DFT results

With DFT (r2SCAN), we obtain for tetragonal HgIn$_{2}$S$_{4}$ (mercury indium sulfide) in I-42m, No. 121 a computed bandgap of 1.44 eV. In experiments on HgIn2S4 (spinel, Fd-3m), the band gap is 2.0 eV.
Calculations on tetragonal Mg$_{3}$PoSe$_{2}$ in I-4m2, No. 119 with r²SCAN+rVV10 yield an enthalpy of formation of -1.18 eV atom⁻¹.
Calculations on NaYTc2O6 in Pmc21 with DFT (r2SCAN) yield a maximum local magnetic moment of 1.42 μ_B, a μ_0M_s of 0.00 T and an energy change from FM to the most stable non-FM ordering of -236 meV per magnetic atom.
Calculations on hexagonal Be$_{3}$VN$_{3}$ in P-6m2, No. 187 with hybrid DFT (HSE06) yield a computed bandgap of 1.38 eV.
With DFT (r2SCAN), we obtain for orthorhombic CoTe2 in Pnnm a maximum local magnetic moment of 1.17 μ_B, a μ_0M_s of 0.17 T, an abs((N_↑ − N_↓)/(N_↑ + N_↓)) at E$_{F}$ of 100 % and an energy change from FM to the most stable non-FM ordering of 73 meV per magnetic atom.
Calculations on orthorhombic TiB$_{4}$ in Immm, No. 71 with DFT (PBE) yield a bulk elastic modulus of 223 GPa.
Calculations on cubic Ti$_{2}$CoNi in Fm-3m, No. 225 with DFT (r2SCAN) yield a V/N of 13.4 Å³/atom.
Calculations on hexagonal KVBr$_{3}$ in P6$_{3}$/mmc, No. 194 with r²SCAN linear response, Monte Carlo yield a Néel temperature from linear-response theory of 59 K.
Calculations on orthorhombic NaLi$_{2}$NbO$_{4}$ in Pmn2$_{1}$, No. 31 with DFT (r2SCAN) yield a bulk elastic modulus of 55 GPa.
Calculations on Mg2Ir5Pt5Zn8 in P4/mmm with DFT (r2SCAN) yield an elastic shear modulus of 75 GPa and a tensile modulus of 200 GPa.
With hybrid DFT (HSE06), we obtain for trigonal YAlCl$_{6}$ in P312, No. 149 a computed smallest valence-to-conduction band separation at the same k-point of 5.72 eV.
With r²SCAN+rVV10, we obtain for CsPF6 in Fm-3m a net magnetic moment μ of 0.00 μ_B/atom.
With DFT (r2SCAN), we obtain for YNi3Sn2 in P6/mmm a calculated density of 8.04 g cm⁻³, a decomposition energy ΔE$_{d}$ (compound minus competing phases) of 122 meV/atom, an atomisation energy per atom of 4.42 eV atom⁻¹ and a DOS(E$_{F}$) of 0.75 per eV per atom.
Calculations on PdBe2 in Pnma with DFT (r2SCAN) yield a V/N of 10.1 Å³/atom.
Calculations on hexagonal ReOs$_{3}$B in P6$_{3}$mc, No. 186 with DFT (r2SCAN) yield a bulk elastic modulus of 400 GPa.
Calculations on hexagonal U$_{2}$Cr in P6/mmm, No. 191 with DFT (r2SCAN) yield a V/N of 16.9 Å³/atom.